[TASK] N on Si's site near the interface of SiO2 on Si(001) (model 2), d_int = 8.3 Å (in Si, from interface #1) (remark: one site in one model; shallow levels aren't counted): stable defect charge at E_F − E_V = 0, with E_V that of Si = 1 e, stable defect charge at the n-type limit of the Si gap (E_F = E_CBM) = -1 e